Computed values

cubic RhPt7 (space group Fm-3m), at the lattice parameters of RhLi7 by PBEsol -> density of states within about 0.2 eV of the Fermi energy 1.934 states/eV per atom
monoclinic In3BN3P (space group Cm) by r2SCAN -> density of states within about 0.2 eV of the Fermi energy 0.045 states/eV per atom
cubic Ti3Ru (space group Fm-3m), P = 2.5 GPa by AM05 -> density of states within about 0.2 eV of the Fermi energy 1.736 states/eV per atom, mean magnitude of the group velocity on the Fermi surface 3.165 10⁵ m/s, maximum local spin moment 0.000 μB
tetragonal V4ZrC4 (space group I4/m) by r2SCAN -> density of states within about 0.2 eV of the Fermi energy 0.539 states/eV per atom
tetragonal LuNiGa5 (space group P4/mmm) by mBEEF -> density of states within about 0.2 eV of the Fermi energy 0.357 states/eV per atom
tetragonal Ti4W5 (space group I4/mmm), under uniaxial strain of +3.6% in the [100] direction by PBEsol -> density of states within about 0.2 eV of the Fermi energy 1.215 states/eV per atom, strain-induced change in total energy 11.17 meV/atom, longitudinal stress in uniaxial tension (+) or compression (−) 6.449 GPa
NbIrCu4 (space group F-43m) by BLYP -> density of states within about 0.2 eV of the Fermi energy 0.235 states/eV per atom
orthorhombic AlMo5 (space group Cmmm), biaxially strained by +1.5% in the (010) plane by HSE06 -> density of states within about 0.2 eV of the Fermi energy 0.667 states/eV per atom, strain-induced change in total energy 8.473 meV/atom, direction-averaged in-plane stress σ_ip (positive for tension) 5.653 GPa
monoclinic Pd3Au2Ga2 (space group C2/m) by AM05 -> density of states within about 0.2 eV of the Fermi energy 0.383 states/eV per atom
cubic W6SnPb (space group Pm-3) by v2-sregTM -> density of states within about 0.2 eV of the Fermi energy 0.538 states/eV per atom
trigonal Ta3Cr2Mo4 (space group P-3m1), uniaxially strained by +2.25% along [1-100], zero transverse strain by optPBE-vdW -> density of states within about 0.2 eV of the Fermi energy 0.621 states/eV per atom
Ti4NiGaN2 (space group P-6m2) by LDA -> density of states within about 0.2 eV of the Fermi energy 0.735 states/eV per atom
cubic V3NiN (space group Pm-3m), at the lattice parameters of V3PtN by WC -> density of states within about 0.2 eV of the Fermi energy 1.021 states/eV per atom, maximum local spin moment 0.000 μB
Mo2GaC MAX phase (space group P6_3/mmc), uniaxially strained by -2.4% along [0001], zero transverse strain by LDA+SOC -> density of states within about 0.2 eV of the Fermi energy 0.566 states/eV per atom
hexagonal NbNi7 (space group P-6m2) by GAM -> density of states within about 0.2 eV of the Fermi energy 1.414 states/eV per atom
orthorhombic Mg4Sn3 (space group Immm), +3.6% shear, axes [100] and [010] by HSE06 -> density of states within about 0.2 eV of the Fermi energy 0.322 states/eV per atom, strain-induced change in total energy 1.522 meV/atom, σ_shear 0.575 GPa